{"formula": "Nb3Fe intermetallic", "sg": "P2_1/m", "xc": "r²SCAN", "mean Nb Bader volume [Å^3]": 16.9, "mean Fe Bader volume [Å^3]": 15.4}
{"formula": "ZnGaBi intermetallic", "sg": "F-43m", "xc": "r²SCAN", "mean Zn Bader volume [Å^3]": 16.9, "mean Ga Bader volume [Å^3]": 22.5, "mean Bi Bader volume [Å^3]": 33.0}
{"formula": "Sc2TaRu3 intermetallic", "sg": "Cmmm", "xc": "r²SCAN", "mean Sc Bader volume [Å^3]": 9.8, "mean Ta Bader volume [Å^3]": 13.6, "mean Ru Bader volume [Å^3]": 21.0}
{"formula": "CrRhPt4 intermetallic", "sg": "Fddd", "xc": "r²SCAN", "mean Cr Bader volume [Å^3]": 9.5, "mean Rh Bader volume [Å^3]": 13.9, "mean Pt Bader volume [Å^3]": 16.2}
{"formula": "CaTiIr2 intermetallic", "sg": "P4/mmm", "xc": "r²SCAN", "mean Ca Bader volume [Å^3]": 12.2, "mean Ti Bader volume [Å^3]": 8.5, "mean Ir Bader volume [Å^3]": 23.8}
{"formula": "La2Au3Al intermetallic", "sg": "Pmm2", "xc": "r²SCAN", "mean La Bader volume [Å^3]": 22.0, "mean Au Bader volume [Å^3]": 28.8, "mean Al Bader volume [Å^3]": 14.6}
{"formula": "Y3Ag8 intermetallic", "sg": "C2/m", "xc": "r²SCAN", "mean Y Bader volume [Å^3]": 15.4, "mean Ag Bader volume [Å^3]": 22.3}
{"formula": "V12CrSn3 intermetallic", "sg": "Pmmm", "xc": "r²SCAN", "mean V Bader volume [Å^3]": 12.8, "mean Cr Bader volume [Å^3]": 15.5, "mean Sn Bader volume [Å^3]": 22.1}
{"formula": "Ag3Ga6Al intermetallic", "sg": "P-3m1", "xc": "r²SCAN", "mean Ag Bader volume [Å^3]": 18.2, "mean Ga Bader volume [Å^3]": 17.4, "mean Al Bader volume [Å^3]": 12.4}
{"formula": "Sr3WO6 (strontium tungsten oxide)", "sg": "C2/m", "xc": "r²SCAN", "mean Sr Bader volume [Å^3]": 16.9, "mean W Bader volume [Å^3]": 8.5, "mean O Bader volume [Å^3]": 14.9}
{"formula": "Y5Cu4Zn", "sg": "P4/mmm", "xc": "r²SCAN", "mean Y Bader volume [Å^3]": 16.9, "mean Cu Bader volume [Å^3]": 25.1, "mean Zn Bader volume [Å^3]": 26.5}
{"formula": "La2TiRh4Sb3", "sg": "P-4m2", "xc": "r²SCAN", "mean La Bader volume [Å^3]": 22.2, "mean Ti Bader volume [Å^3]": 12.1, "mean Rh Bader volume [Å^3]": 21.8, "mean Sb Bader volume [Å^3]": 22.5}
{"formula": "Ge3O4", "sg": "P42/mbc", "xc": "r²SCAN", "mean Ge Bader volume [Å^3]": 13.9, "mean O Bader volume [Å^3]": 12.4}
{"formula": "FeNi15Cu4 intermetallic", "sg": "P4/mmm", "xc": "r²SCAN", "mean Fe Bader volume [Å^3]": 9.9, "mean Ni Bader volume [Å^3]": 10.8, "mean Cu Bader volume [Å^3]": 10.5}
{"formula": "Ta4WMn5", "sg": "P4/mmm", "xc": "r²SCAN", "mean Ta Bader volume [Å^3]": 14.3, "mean W Bader volume [Å^3]": 16.0, "mean Mn Bader volume [Å^3]": 13.2}
{"formula": "Ba2AuInTe5 (barium gold indium telluride)", "sg": "Cmc2_1", "xc": "r2SCAN+rVV10", "mean Ba Bader volume [Å^3]": 29.0, "mean Au Bader volume [Å^3]": 28.2, "mean In Bader volume [Å^3]": 23.1, "mean Te Bader volume [Å^3]": 42.0}
{"formula": "In2SnBr6", "sg": "R3", "xc": "r2SCAN+rVV10", "mean In Bader volume [Å^3]": 23.4, "mean Sn Bader volume [Å^3]": 27.8, "mean Br Bader volume [Å^3]": 36.1}
{"formula": "Pd15PtIn4", "sg": "P4/mmm", "xc": "r²SCAN", "mean Pd Bader volume [Å^3]": 16.0, "mean Pt Bader volume [Å^3]": 17.2, "mean In Bader volume [Å^3]": 14.5}
{"formula": "Ga1 Li1 P2 Se6", "sg": "P-31c", "xc": "r2SCAN+rVV10", "mean Li Bader volume [Å^3]": 3.8, "mean Ga Bader volume [Å^3]": 12.6, "mean P Bader volume [Å^3]": 15.0, "mean Se Bader volume [Å^3]": 30.6}
{"formula": "PbO", "sg": "Pmn21", "xc": "r2SCAN+rVV10", "mean Pb Bader volume [Å^3]": 24.1, "mean O Bader volume [Å^3]": 13.5}
{"formula": "Ti3MnFe4 intermetallic", "sg": "P4/mmm", "xc": "r²SCAN", "mean Ti Bader volume [Å^3]": 10.4, "mean Mn Bader volume [Å^3]": 12.3, "mean Fe Bader volume [Å^3]": 16.2}
{"formula": "MgInGa6 intermetallic", "sg": "P4/mmm", "xc": "r²SCAN", "mean Mg Bader volume [Å^3]": 6.5, "mean In Bader volume [Å^3]": 21.0, "mean Ga Bader volume [Å^3]": 20.8}
{"formula": "Ba2YSe3 (barium yttrium selenide)", "sg": "P-3m1", "xc": "r2SCAN+rVV10", "mean Ba Bader volume [Å^3]": 27.7, "mean Y Bader volume [Å^3]": 17.1, "mean Se Bader volume [Å^3]": 37.6}
{"formula": "F2 Mn1 S2 Sr2", "sg": "P-4m2", "xc": "r²SCAN", "mean Sr Bader volume [Å^3]": 16.9, "mean Mn Bader volume [Å^3]": 13.9, "mean S Bader volume [Å^3]": 31.0, "mean F Bader volume [Å^3]": 13.6}
{"formula": "C14H12Br2O2", "sg": "P-1", "xc": "r2SCAN+rVV10", "mean C Bader volume [Å^3]": 9.4, "mean H Bader volume [Å^3]": 6.4, "mean O Bader volume [Å^3]": 15.1, "mean Br Bader volume [Å^3]": 34.5}
{"formula": "Sr2Pd3Ga intermetallic", "sg": "P6_3/mmc", "xc": "r²SCAN", "mean Sr Bader volume [Å^3]": 18.0, "mean Pd Bader volume [Å^3]": 23.0, "mean Ga Bader volume [Å^3]": 18.2}
{"formula": "Ba8IrAgAu2 intermetallic", "sg": "P2/m", "xc": "r²SCAN", "mean Ba Bader volume [Å^3]": 44.2, "mean Ir Bader volume [Å^3]": 50.2, "mean Ag Bader volume [Å^3]": 56.5, "mean Au Bader volume [Å^3]": 55.7}
{"formula": "ScMgZnAl intermetallic", "sg": "F-43m", "xc": "r²SCAN", "mean Sc Bader volume [Å^3]": 12.7, "mean Mg Bader volume [Å^3]": 6.1, "mean Zn Bader volume [Å^3]": 24.9, "mean Al Bader volume [Å^3]": 29.3}
{"formula": "AgGa11Sn", "sg": "C2/m", "xc": "r²SCAN", "mean Ag Bader volume [Å^3]": 19.9, "mean Ga Bader volume [Å^3]": 18.7, "mean Sn Bader volume [Å^3]": 26.9}
{"formula": "Cu1 Ge1 N1 O1", "sg": "Pmc2_1", "xc": "r²SCAN", "mean Cu Bader volume [Å^3]": 16.1, "mean Ge Bader volume [Å^3]": 8.2, "mean O Bader volume [Å^3]": 15.5, "mean N Bader volume [Å^3]": 12.9}
{"formula": "Y2PtZn16", "sg": "R3m", "xc": "r²SCAN", "mean Y Bader volume [Å^3]": 16.3, "mean Pt Bader volume [Å^3]": 21.5, "mean Zn Bader volume [Å^3]": 15.0}
{"formula": "MgAtBr", "sg": "C2/m", "xc": "r2SCAN+rVV10", "mean Mg Bader volume [Å^3]": 6.4, "mean At Bader volume [Å^3]": 51.9, "mean Br Bader volume [Å^3]": 38.2}